monoclinic gallium(III) oxide, Al(Ga)–Zn(Ga) pair, defect charge -1, Ga site with CN = 6, host d(Ga–O) = 1.94–2.07 Å | r2SCAN | avg. Bader charge (2 Ga sites, 4.5 Å from defect center): 2.00 e
zinc-blende GaAs [F-43m], Ga on As's site next to O on As's site, charge -1, atom: Ga with 4 Ga at 2.34 to 2.41 Å, part of the defect | r2SCAN | Ga Bader charge q (ground state): -0.06 e | change in Ga Bader charge relative to the perfect crystal: -0.73 e
am-InGaZnO4 with a surface OH concentration of 6.9 per nm², surface Ga atom (bonded to 4 O, and to O of the adsorbate; 2.3 Å below the adsorbate-free surface's top heavy atom) beside the adsorbed product of the step O-SnMe(NMe2)2* + H2O → O-SnMe(NMe2)(OH)* + HNMe2 (earlier: SnMe(NMe2)3 binds at O-H and loses NMe2 as HNMe2), 0.86 nm⁻² coverage | r²SCAN on r²SCAN+rVV10 geometries (remark: one small patch, and a learned potential made the glass; the surface is metastable, as it has a lower form; the product may have lower forms) | ground-state QTAIM charge of Ga: 1.92 e | final-state partial charge on Ga from Bader analysis, including the charge of the core hole: 2.29 e